With HISS, we obtain for Ag-site Cu in Ca3Pd2Ag (space group #123) (1/4 substitution) an electronic density of states near the Fermi level (within about 0.4 eV) of 0.319 states/eV per atom. With HSE12s, we obtain for Cu3Au-type Pt3Sn an electronic density of states near the Fermi level (within about 0.4 eV) of 0.243 states/eV per atom. Calculations on a neutral Ru vacancy (next to 6 Ru, 7 Si and 1 Ti) in TiRu6Si5 (space group #12) (cell size N_atoms = 36) with PBEsol yield an electronic density of states near the Fermi level (within about 0.4 eV) of 0.221 states/eV per atom. Calculations on Cu substituting for Al in B2 PdAl (space group Pm-3m) (1 in 16) with r2SCAN yield an electronic density of states near the Fermi level (within about 0.4 eV) of 0.310 states/eV per atom. With r2SCAN, we obtain for V substituting for Ti in TiNb3S6 (space group P6322) (1 in 4) an electronic density of states near the Fermi level (within about 0.4 eV) of 0.252 states/eV per atom, a spin polarization near the Fermi level of 80.38 %, a net spin magnetization integrated over the cell of 5.072 μB and a largest local magnetic moment (spin contribution) of 1.898 μB. With r2SCAN, we obtain for a neutral Fe vacancy (site 1 of 2) in LaFe (space group #194) (cell size N_atoms = 32) an electronic density of states near the Fermi level (within about 0.4 eV) of 0.947 states/eV per atom, a spin polarization near the Fermi level of -17.57 %, a net spin magnetization integrated over the cell of 19.64 μB and a largest local magnetic moment (spin contribution) of 2.136 μB. With r2SCAN, we obtain for a neutral Pd vacancy (next to 2 Fe, 4 Pd and 6 Pt) in Fe2Pt5Pd5 (space group #12) (cell size N_atoms = 36) an electronic density of states near the Fermi level (within about 0.4 eV) of 0.782 states/eV per atom, a spin polarization near the Fermi level of -15.14 %, a net spin magnetization integrated over the cell of 29.89 μB and a largest local magnetic moment (spin contribution) of 3.573 μB. Calculations on Nb substituting for Hf (site 1 of 2) in Hf2ZrTaS8 (space group P2/m) (1 in 4) with rVV10 yield an electronic density of states near the Fermi level (within about 0.4 eV) of 0.390 states/eV per atom.